Q: What does r2SCAN give for a Zn atom (bonded to 4 O at 1.96 to 2.07 Å) in amorphous InGaZnO4 (defect-free, quenched sample 7) (remark: such values missed their lab check; a learned potential made the glass)?
A: The C_Q(⁶⁷Zn) is 23.5 MHz and the quadrupole asymmetry parameter η is 0.30.